{"formula": "CuMgGaTe3", "sg": "Cm", "xc": "r2SCAN+rVV10", "volume [Å³/atom]": 29.0}
{"formula": "anti-ThCr2Si2-type BiLa2O2", "xc": "r²SCAN", "volume [Å³/atom]": 23.7}